| compound | symmetry | case | theory | remark | result |
|---|---|---|---|---|---|
| non-crystalline In–Ga–Zn oxide with [In]:[Ga]:[Zn] = 10:1:1 | - | Ga atom (bonded to 5 O at 1.83 to 2.13 Å), defect-free, quenched sample 7 | HSE06 on r2SCAN geometries | such values missed their lab check; a learned potential made the glass; the sign means little, as η is near 1 | ⁷¹Ga quadrupole coupling C_Q (eQV_zz/h) 16.7 MHz |
| clean C54 TiSi2(001) surface | - | surface Si atom (bonded to Si and 4 Ti, and to Ta of the adsorbate; level with the adsorbate-free surface's top heavy atom) beside intact adsorbed Ta(NtBu)(NEt2)3, coverage 0.64 per nm² | RPBE ΔSCF on r2SCAN+rVV10 geometries | its lab check passed, but had no case like this; the thin slab distorts; the surface is metastable, as it has a lower form; partly dissociated, with a bond stretched by over 18%; at best metastable, as a reacted form is lower; a bond of the surface opens | Si 2p3/2 core-level binding energy (CLBE, Fermi-level reference, aligned to one measured peak) 99.06 eV; Si 2p3/2 chemical shift referenced to the substrate's own Si 2p3/2 line -0.02 eV |
| gaseous TaF4(OtBu) | - | name: (tert-butoxo)tetrafluorotantalum | binary-encounter-Bethe (BEB) theory on G0W0 levels//ωB97X-D3(BJ) | not checked against measurements | total electron-impact ionization cross section Q_ion(200 eV) 17.6 Å²; total electron-impact ionization cross section Q_ion(500 eV) 11.1 Å²; total electron-impact ionization cross section Q_ion(1000 eV) 6.89 Å² |
| gaseous YI3 | - | name: yttrium triiodide | binary-encounter-Bethe (BEB) theory on G0W0 levels//ωB97X-D3(BJ) | not checked against measurements | maximum total electron-impact ionization cross section 21.2 Å²; electron impact energy at maximum σ_ion 53 eV |
| the reaction CH3OH* → CH2OH* + H* on Ir(211) precovered with 1.6 acac per nm² | - | 1.82 nm² cell, acac: acetylacetonate | r2SCAN+rVV10//rev-vdW-DF2 | the same calculation in rev-vdW-DF2 missed its lab check on clean surfaces' barriers; the layer has a lower arrangement that the search missed; the layer rearranges into a higher form than its reference, and a lower one may exist; the search may have missed a lower arrangement of the layer; any barrier to entering the layer is left out | ETS relative to the gas-phase reactant -0.59 eV |
| wurtzite ZnO | P63mc | Cu on Zn's site next to Mg on Zn's site, charge +1, spin 1, about C1 symmetry, nucleus: Mg with 4 O at 1.95 to 1.97 Å, part of the defect, 3.29 Å from the atom with the most spin | DD-PBE0 on HSE06 geometries | - | e²qQ/h for ²⁵Mg 2.91 MHz; net spin within the atom's Voronoi cell -0.001 electrons |
| hydroxylated (101) face of α-cristobalite SiO2 with 4.9 OH nm⁻² present as single silanols | - | gain peak (mostly the antisymmetric C-H stretch of CH3 bonded to N) in the infrared difference spectrum (after less before, reacting groups only, field normal to the surface, 20 cm-1 line width) of the step Mg-O-H* + Hf(NMe2)4 → Mg-O-Hf(NMe2)3* + HNMe2 (earlier: MgCp2 binds at O-H and loses Cp as CpH, then H2O replaces the grafted group's Cp with OH, releasing CpH), 1.6 nm² cell | r2SCAN+rVV10 | such values missed their lab check in r2SCAN+rVV10; other bonds also changed, which the equation doesn't show; the product may have lower forms | ω_harm 2983 cm⁻¹ |
| non-crystalline In–Ga–Zn oxide with [In]:[Ga]:[Zn] = 5:1:3 | - | O atom (bonded to 1 In and 3 Zn; 3.33 Å from the defect) at interstitial H (charge -1; as a hydroxyl; nearest metals Zn at 2.5 Å, Zn at 2.8 Å, In at 2.8 Å, In at 2.8 Å and Zn at 2.8 Å) | HSE06 on r2SCAN geometries | such values missed their lab check; a learned potential made the glass; it may ionize in a larger cell; metals trap two of the electrons, and in HSE06 such forms are almost never as stable as charge +1; includes a lasting rearrangement of the glass | NQCC C_Q for ¹⁷O -3.18 MHz |
| Zr-doped PbTiO3 perovskite (4 Zr replacing Ti per 8 f.u.) | - | one quasi-random cell, stress-free | DFT (PBEsol) | not checked against measurements | ΔEf w.r.t. 0.5 PbTiO3 + 0.5 PbZrO3 (both perovskite) 59.2 meV per formula unit |
| ZrN(100), starting from the clean surface, with 7.2 N per nm² each exchanged for 3 F | - | reaction N(surface) + 3/2 F2(g) → 3 F(surface) + 1/2 N2(g), 0.84 nm² cell | r2SCAN+rVV10 | not checked against measurements; a rebuilt layer, which a real surface needn't reach | coverage-averaged reaction energy, 0 → this coverage -11.56 eV |
| amorphous SnO2 network | - | reaction Sn-O + HBr → Sn-Br + H-O of one molecule with one Sn-O bond, at one 2.17 Å bond picked as typical, with the attacked Sn bonded to 6 O, and the leaving O to 3 Sn at angles of 101° and 106° to the bond | r2SCAN+rVV10 | this method missed its lab check on reaction energies; a learned potential made the glass; other bonds change too; the search is unsure in glasses with a metal; the molecule falls apart with no barrier | reaction free energy (25 °C, 1 bar of each gas) 2.08 eV; reaction free energy (400 °C, 1 bar of each gas) 2.71 eV; reaction free energy (900 °C, 1 bar of each gas) 3.54 eV |
| chlorine-on-oxygen substitutional defect in amorphous indium-gallium-zinc oxide (In:Ga:Zn molar ratio of 1:2:1) | - | at an O site originally bonded to Zn at 1.93 Å, Zn at 1.94 Å, Zn at 2.01 Å, Ga at 2.02 Å | HSE06 hybrid DFT | a learned potential made the glass; not checked against measurements; one site in one model | Fermi level, counted upwards from the conduction band minimum, at which the ion takes two electrons and parts into a neutral O vacancy and a distant ion (charge +1) 1.01 eV |
| polar Pca2₁ Hf0.5Zr0.5O2 containing Be on 3.12% of cation sites together with compensating O-site vacancies on 1.56% of O sites | - | (001) film at -2% biaxial strain, one quasi-random Zr16Hf15BeO63 cell, uniform polarization reversal with oxygen crossing the cation planes, through Pbcm | r2SCAN+rVV10 | - | mean displacement of the anion sublattice relative to the cation sublattice 0.696 angstrom; Z* of an anion averaged over its travel -1.93 e |
| neutral Mo–O bond hydrolysis in MoO2(OH)–OMoO2OH (MoO3 cluster model) in water | - | 4 further explicit waters, in pure water, hydrolysis | B3LYP-D4/C-PCM | this method missed its lab check; the metal has fewer neighbors than in many solids, so may react far more easily than its film; the metal may hold too few waters; ωB97M-V's barriers on metals are below measured ones; forms with a further bridge, which can be much lower, were left out | Gibbs free energy rise ΔG (25 °C, between the two barrier-defining points of ωB97M-V) 23.3 kJ/mol |
| amorphous Ga2O3 | - | O atom (neighbours Ga at 1.85 Å (which has 5 O), Ga at 1.92 Å (4 O), Ga at 1.96 Å (4 O); 2.35 Å from the defect) at an O vacancy holding one H (charge -1; as H on metal; the missing O was bonded to 3 Ga; nearest metals Ga at 1.5 Å, Ga at 1.7 Å, Ga at 2.0 Å, Ga at 3.1 Å and Ga at 3.3 Å) | r2SCAN meta-GGA | such values missed their lab check; a learned potential made the glass; metals trap two of the electrons | NQCC C_Q for ¹⁷O 5.65 MHz; asymmetry ηQ of the quadrupole coupling tensor 0.42 |
| layered hexagonal phase of ZnO containing lithium at 4.17% and yttrium at 4.17% of the cation sites, constrained to stay flat | - | stress-free, one quasi-random Zn44Li2Y2O48 cell | r2SCAN meta-GGA | not checked against measurements | cell length a 3.436 angstrom; unit-cell parameter c 4.498 angstrom |